First-principles data

crystal; symmetry; case; functional; remark; result
low-density amorphous InGaZnO4 (4.75 g/cm³); -; "Zn atom (bonded to 4 O; 2.56 Å from the defect) at an O vacancy holding one H (charge +1; as H on metal; the missing O was bonded to 2 Ga and 1 Zn; nearest metals Zn at 2.0 Å, Ga at 2.5 Å, Ga at 3.3 Å, In at 3.6 Å and In at 3.7 Å)"; LAK on r²SCAN geometries; "such values missed their lab check; a learned potential made the glass; includes a lasting rearrangement of the glass"; ⁶⁷Zn quadrupolar coupling constant C_Q 29.8 MHz
the aqueous cleavage of the Si-N bond of Si(NH2)2(OH)-NHSiH3 (a cluster model of silicon nitride) by water (helped by F⁻); -; 3 further explicit waters, etchant at 1 mol/L, associative path; ωB97M-V/SMD//B3LYP-D4; "this method missed its lab check; ωB97M-V's Si-N barriers are far below those from measured etch rates"; "in vacuo electronic energy contribution to the free energy of activation at 25 °C 73.3 kJ mol⁻¹; continuum solvation contribution to ΔG‡ at 25 °C -73.5 kJ mol⁻¹; ZPE contribution to ΔG‡ at 25 °C 18.3 kJ mol⁻¹; thermal contribution to the activation enthalpy (excluding zero-point energy) at 25 °C -3.8 kJ mol⁻¹; entropic barrier −TΔS‡ at 25 °C 61.3 kJ mol⁻¹"
borosilicate glass with four B to 15 Si (modelled as Si30B8O72); -; reaction B-O + HF → B-F + H-O of one molecule with one B-O bond, at one 1.36 Å bond picked as typical, with the attacked B bonded to 3 O, and the leaving O to 1 B and 1 Si at an angle of 145° to the bond; r²SCAN+rVV10; "this method missed its lab check on reaction energies; the glass is a bond-switching model; the attacked bond doesn't fully break"; "reaction free energy ΔG (T = 25 °C, p = 1 bar for each gas) 0.34 eV; reaction free energy ΔG (T = 400 °C, p = 1 bar for each gas) 0.93 eV; reaction free energy ΔG (T = 900 °C, p = 1 bar for each gas) 1.68 eV"
the reaction MoO2(CH3C(O)CC(CH3)O)(acac)* → MoO2(acac)* + CH3C(O)CC(CH3)O* on Mo(110); -; acac: acetylacetonate; rev-vdW-DF2; "the barrier may be too low, as DFT didn't follow the whole path; the barrier may be far too high, as the path may not begin at the reactant's lowest pose"; "Mo–O distance in the transition state, breaking bond 3.18 angstrom; imaginary frequency of the transition state (magnitude, rigid slab) 42 1/cm; net QTAIM charge on the adsorbate in the transition state -4.11 e; ZPVE correction to the forward barrier height -0.02 eV"
Cu at the coincidence interface of Rh(111) with Ti-terminated TiN(111); -; one solute atom per 1.00 nm², matched at 16:13 surface cells, rotated by 13.9°, TiN strained by -0.4% and -0.4%; r²SCAN; "not checked against measurements; an idealized interface, with no sites tried inside the TiN"; segregation energy at the most stable site, relative to a substitutional site in bulk Rh (negative = favorable segregation) -0.20 eV
Cu2O(100) with 5.6 bridging OH/nm² (model of native copper oxide); -; "reaction [C4H9S]* + HfCl4 → Cl* + [C4H9S]HfCl3 at a full inhibitor layer of butanethiol (bound by BuSH + OH* → C4H9S* + H2O; 5.6 per nm²), less one molecule per cell,, 1.43 nm² cell"; rev-vdW-DF2//r²SCAN+rVV10; not checked against measurements; overall energy change of reaction from isolated reactants to isolated products 1.27 eV
Si(100)-(2×1), with one H on each dimer atom; -; "reaction Si-H* + Ru(dmpd)2 → Si-Ru(dmpd)* + Hdmpd (with further changes of bonds; Ru(dmpd)2 = bis(2,4-dimethylpentadienyl)ruthenium), 1.18 nm² cell"; HSE06-D3(BJ)//r²SCAN+rVV10; "not checked against measurements; other bonds change too"; "overall energy change of reaction from isolated reactants to isolated products -0.25 eV; by-product desorption energy 0.56 eV"
adsorbed CHCHCHCHC on Al-terminated θ-CuAl2(001); -; -; rev-vdW-DF2; -; "shortest C–Al bond length between adsorbate and surface 1.97 angstrom; longest intra-adsorbate C-C bond length 1.54 angstrom; longest intra-adsorbate C-H bond length 1.11 angstrom"
gas-phase fragmentation of the IrClBr2⁻ anion to Cl⁻ and neutral IrBr2; -; -; ωB97M-V//ωB97X-D3(BJ); "not checked against measurements; a ground state's spin is unsure"; energy of dissociation at 0 K 2.38 eV
an isolated pair of neutral Ni and Hg atoms; -; lowest electronic state found, spin-unrestricted; scalar-relativistic r²SCAN; -; "⟨S²⟩ at 0.8 Å 0.00; ⟨S²⟩ at 0.9 Å 2.01; ⟨S²⟩ at 1 Å 2.01; ⟨S²⟩ at 1.1 Å 2.04; ⟨S²⟩ at 1.2 Å 0.00; ⟨S²⟩ at 1.3 Å 0.00"
TaSi2 (tantalum disilicide); No. 181; (10-10) face, outer planes as cut: Si/Si2/Ta/Si2 at depths of 0.0/0.7/1.3/2.0 Å; r²SCAN+rVV10//rev-vdW-DF2; not checked against measurements; surface formation energy (at mid-range chemical potentials) 2.6 J/m^2
gas-phase dissociative ionization e⁻ + SnH2(tBu) → SnH(tBu) + H⁺ + 2 e⁻; -; -; PBE0-D3(BJ)//ωB97X-D3(BJ); not checked against measurements; thermochemical threshold Eth(0 K) 15.68 eV
monoclinic (P21/c) ZrO2 with Y on 3.12% of the cation sites, Sc on 3.12% of the cation sites and compensating vacancies on 1.56% of the O sites; -; stress-free, one quasi-random Zr30YScO63 cell; r²SCAN+rVV10; -; "mean net Bader charge of Y 2.24 e; mean net Bader charge of Zr 2.68 e; mean net Bader charge of Sc 2.09 e; mean net Bader charge of O -1.34 e"
initially bare TiN(100), after replacing 8.4 N per nm² by O; -; removal of one surface atom as NO(g), 0.71 nm² cell; RPBE//r²SCAN+rVV10; "not checked against measurements; an upper bound"; removal energy at the easiest site found, with any ligands taken from the surface 7.89 eV
gaseous Ta(NtBu)(OH)⁺; -; doublet, cation of: (tert-butylimido)(hydroxo)tantalum; ωB97X-D3(BJ); -; zero-point vibrational energy 3.838 eV
amorphous multicomponent oxide with In, Ga and Zn cations in a mole ratio of 10:1:1; -; "In atom (bonded to 5 O and 1 H; to 6 O without the defect; 1.93 Å from the defect) at an O vacancy holding two H (charge 0; as two H on metals; the missing O was bonded to 2 In, 1 Ga and 1 Zn; nearest metals Ga at 2.2 Å, Zn at 2.2 Å, In at 2.2 Å, In at 2.3 Å and In at 3.6 Å)"; LAK on r²SCAN geometries; "such values missed their lab check, which had only other elements; a learned potential made the glass"; ¹¹⁵In C_Q -137 MHz
splitting of chemisorbed Ta(CH3)2 into adsorbed Ta(CH2)(CH3) and a hydrogen adatom on Al-terminated Al3Ta(110); -; -; rev-vdW-DF2; "this method missed its lab check; the barrier may be too low, as DFT didn't follow the whole path"; ETS − EIS, with the adsorbed reactant as initial state 0.59 eV
gaseous InMeF(dmp); -; name: (3-dimethylaminopropyl)fluoro(methyl)indium; r²SCAN-D4//ωB97X-D3(BJ); not checked against measurements; "ionisation energy (vertical) 8.28 eV; first adiabatic ionization energy 7.44 eV"
α-Al2O3; R-3c; Cl on O's site next to N on O's site, charge 0, atom: Al with 4 O at 1.78 to 2.10 Å, 1 N at 1.90 Å and 1 Cl at 2.28 Å, 1.9 Å from the defect; HSE06 ΔSCF on r²SCAN geometries; such values missed their lab check, which had only other elements; Al 2p binding energy shift with respect to the pristine bulk -0.47 eV
BMe3 adsorbed on α-cristobalite SiO2(101) with 4.9 single silanols per nm²; -; coverage 0.61 per nm², intact; r²SCAN+rVV10; -; "net charge of the adsorbed species by Bader partitioning 0.00 e; vacuum level shift ΔE_vac due to adsorption -0.10 eV"
gas-phase reaction As(OEt)3 → As(OH)(OEt)2 + C2H4; -; -; PBE0-D3(BJ); -; "modulus of the imaginary harmonic frequency of the transition structure 1724 1/cm; d(C-H) of the breaking bond in the transition state 1.319 angstrom; d(O-C) of the breaking bond in the transition state 2.024 angstrom; RTS(O-H) for bond formation 1.353 angstrom"
gas-phase reaction of CuCl with SiH3 to give atomic copper and SiH3Cl; -; -; ωB97X-D3(BJ); -; "entropy of reaction at 298 K and 1 bar -37.6 J/(mol K); zero-point vibrational energy contribution to the heat of reaction 11.0 kJ mol⁻¹"
Ru(PF3)3/RuSi(110) (CsCl-type, Ru/Si-terminated); -; -; rev-vdW-DF2; -; "net charge of the adsorbed species by Bader analysis -0.44 e; Δφ on adsorption at 1.7 nm² per adsorbate 0.30 eV; maximum harmonic vibrational wavenumber of the adsorbate 858 1/cm"
gas-phase dissociative electron attachment e⁻ + MoCp2(OMe)2 → MoCp2(OMe)⁻ + OCH3; -; -; B2GP-PLYP-D3(BJ)//ωB97X-D3(BJ); not checked against measurements; thermochemical threshold Eth(0 K) 1.59 eV